| Formula | Space group | System | Theory | Work of adhesion to Ru(0001) by r2SCAN [J/m²] | Wetting ratio with Ru(0001) by r2SCAN |
|---|---|---|---|---|---|
| CaZnHf2O6 | R-3 | partner: Ru(0001) | r²SCAN | 0.67 | 0.12 |
| CaCdHf2O6 | R-3, rhombohedral | partner: Ru(0001) | r²SCAN | 0.77 | 0.14 |